{"formula": "C14H18Ag2Cl4N2", "sg": "C2/m", "case": "+3% biaxial strain in the (001) plane", "xc": "HSE06+D3", "volume [Å³ per atom]": 12}
{"formula": "TiCuSi", "sg": "P6_3/mmc", "xc": "DFT-r2SCAN", "elastic constant C33 [GPa]": 196.2, "elastic constant C44 [GPa]": 101.2, "Poisson's ratio (Hill average)": 0.253, "longitudinal speed of sound in a polycrystal [km/s]": 7.030, "transverse speed of sound in a polycrystal [km/s]": 4.041, "elastic Debye temperature [K]": 560.4}
{"formula": "CuAl2O4", "sg": "Fd-3m", "case": "+1% [001] uniaxial strain", "xc": "DFT-HSE06", "net magnetic moment [μB per atom]": 0.1}
{"formula": "Ba5Ga6", "sg": "P-6m2", "xc": "DFT-PBEsol", "density of states within about 0.4 eV of the Fermi level [states/eV per atom]": 0.605, "shear modulus (Hill average) [GPa]": 19.42, "Young's modulus (Hill average) [GPa]": 48.32, "elastic constant C11 [GPa]": 61.42, "elastic constant C12 [GPa]": 11.94, "elastic constant C13 [GPa]": 18.70}
{"formula": "OsIn3", "sg": "P4_2/mnm", "xc": "PET-OMAD-S (machine-learned potential)", "lowest optical phonon at the zone centre (negative if imaginary) [cm⁻¹]": 52.58}
{"formula": "CdSn4Se5", "sg": "I4/m", "case": "under 3 GPa", "xc": "DFT-r2SCAN", "volume [Å³ per atom]": 25}
{"formula": "NbCo3", "sg": "I4/mmm", "case": "under 1.5 GPa", "xc": "DFT-PBEsol", "lattice constant a [Å]": 3.588, "lattice constant c [Å]": 7.225, "density [g/cm³]": 9.631, "mean distance to the nearest neighbour [Å]": 2.537, "shortest distance from Nb to its first shell of neighbours [Å]": 2.537, "longest distance from Nb to its first shell of neighbours [Å]": 2.546}
{"formula": "MgZnCu2N", "sg": "P4/mmm", "xc": "DFT-PBEsol", "density of states within about 0.4 eV of the Fermi level [states/eV per atom]": 0.338}
{"formula": "TaMoRu2Ni2Si6", "sg": "Cm", "case": "+2% [001] uniaxial strain", "xc": "DFT-r2SCAN", "volume [Å³ per atom]": 15}
{"formula": "TaSiC2", "sg": "P-4m2", "xc": "vdW-DF2", "formation energy [eV per atom]": 0.1}
{"formula": "Sr2Sn2Bi", "sg": "Cmmm", "xc": "BLYP", "formation energy [eV per atom]": -0.6}
{"formula": "Ta2Au9Ni", "sg": "P4/mmm", "xc": "DFT (LDA)", "density of states within about 0.4 eV of the Fermi level [states/eV per atom]": 1.118}
{"formula": "Li2SiTe3", "sg": "Imm2", "xc": "MS-B86bl", "volume [Å³ per atom]": 31}
{"formula": "Li2InICl2", "sg": "I-42m", "xc": "rMS-RPBEl", "volume [Å³ per atom]": 29}
{"formula": "CaSbS2F", "sg": "P4/nmm", "xc": "SCAN+rVV10", "remark": "doubtful: the cell isn't fully relaxed", "volume [Å³ per atom]": 20}
{"formula": "SnPt2S4Se2", "sg": "P3m1", "case": "-0.75% biaxial strain parallel to (0001)", "xc": "PET-MAD-S 1.6+D3(BJ) (machine-learned potential)", "energy relative to the unstrained cell [meV/atom]": 1.342, "mean in-plane stress, positive in tension [GPa]": -1.358}